DFT results

Compound & Space group & Case & experiment & Functional & Result \\
\hline
CaSn3O4 & - & sheet & - & vdW-DF-cx & computed bandgap energy 2.2 eV \\
VTaO4 & Cmc21 & - & - & DFT (PBEsol) & magnetic moment per atom 0.0 μB per atom \\
MoReS2Se2 & Cm & +1.6% biaxial strain in the (100) plane & - & PBE+D3(BJ) & lattice parameter a 12.35 Å; length of lattice vector b 3.222 Å; c lattice constant 5.643 Å; mass per unit volume 7.545 g/cm^3; mean nearest-neighbor separation 2.431 Å; shortest Mo–neighbor distance in the first coordination shell 2.401 Å \\
Ta2O5 & Cmmm & -1.5% biaxial strain in the (001) plane & unstrained Ta2O5 (phase not stated): band gap 4.2 eV (300 K) & HSE06@PBE & computed bandgap energy 4.0 eV \\
ordered NbS1.5Te0.5 & Imm2 & - & - & DFT-LDA & atomic volume 21 Å³ per atom \\
WMo2ReS8 (tungsten molybdenum rhenium sulfide) & - & 2D sheet, +1.2% in-plane biaxial strain & - & PET-OMAD-S (machine-learned potential) & strain energy Es 3.745 meV/atom; mean in-plane 2D stress (positive = tensile) 1.769 N/m \\
MoCrC2 (molybdenum chromium carbide) & P63/mmc & (0001) in-plane biaxial strain of -0.5% & - & DFT (PBEsol) & strain energy Es 1.068 meV/atom; average in-plane stress (tensile positive) -3.543 GPa \\
Cr3O8Si & Pmmm & - & - & MS2 & magnetic moment per atom 0.5 μB per atom \\